DFT results

r²SCAN+U run on Ta2Mg2CuO8 (space group C2/c, monoclinic) finished: mean spins with what they induce (Cu) = 1 μB
r²SCAN shifted to the HSE06 gap run on NaRaY(BO3)2 (space group R-3) finished: onset of direct absorption at 1 per μm = 6.21 eV, calculated onset above band gap = 0.97 eV, onset of direct absorption at 10 per μm = 7.25 eV, direct absorption at 589 nm = 0.00 per μm, efficiency of an ideal solar cell 0.5 μm thick by direct absorption = 0.0 %
r2SCAN meta-GGA run on Ta3Zr2Ge4 (space group P2_1/c, monoclinic) finished: elastic constant (C46) = -1.1 GPa
r2SCAN meta-GGA run on Sn2CdMgLi4 (space group P-4m2, tetragonal) finished: nearest neighbours (Li–Cd) = 2.88 Å, nearest neighbours (Li–Li) = 2.88 Å, nearest neighbours (Li–Sn) = 2.91 Å, nearest neighbours (Mg–Sn) = 2.91 Å
r2SCAN meta-GGA run on AgAsO2 (space group C2, monoclinic) finished: mean Bader basin volume (Ag) = 22.3 Å³, mean Bader basin volume (As) = 14.0 Å³, mean Bader basin volume (O) = 14.8 Å³
r²SCAN+rVV10 run on IrAgTe4 (space group P2/m, monoclinic) finished: mean interband ε2 from 800 to 2500 nm = 27
r2SCAN meta-GGA run on CrAlMgS4 (space group Imma, orthorhombic) finished: shear modulus = 46.5 GPa, Young's modulus = 119 GPa, Poisson ratio = 0.28, density = 2.96 g/cm³, hydrostatic bulk modulus = 90.9 GPa, universal anisotropy index = 0.28
r2SCAN meta-GGA run on YPdSb2 (space group P4/nmm) finished: electrons per atom (filled shells, Y 4d) = 2.1, band centre from the Fermi level (filled shells, Y 4d) = -2.67 eV, electrons per atom (filled shells, Pd 4d) = 9.4, band centre from the Fermi level (filled shells, Pd 4d) = -3.32 eV, electrons per atom (filled shells, Sb 5s) = 1.6, band centre from the Fermi level (filled shells, Sb 5s) = -9.60 eV
r2SCAN meta-GGA run on AlZnLa3S7 (space group P6_3, hexagonal) finished: hole mass (in the ab plane) = 1.3 m_e, hole mass (along c) = 1.6 m_e
r2SCAN meta-GGA run on Rh12Ba2Si7 (space group P-6, hexagonal) finished: absorption of a small sphere in water (400 to 700 nm) = 16 μm²/μm³, absorption of a small sphere in water (700 to 1350 nm) = 4.7 μm²/μm³
r²SCAN+U run on CoY2F8 (space group C2/m, monoclinic) finished: distance to the next valence band of its spin = 0.20 eV, distance to the valence top of the other spin = 0.86 eV
r²SCAN+rVV10 run on CH3CsN2O (space group P212121) finished: elastic constant (C11) = 36.3 GPa, elastic constant (C12) = 19.4 GPa, elastic constant (C13) = 19.4 GPa, elastic constant (C22) = 40.9 GPa, elastic constant (C23) = 21.8 GPa, elastic constant (C33) = 24.2 GPa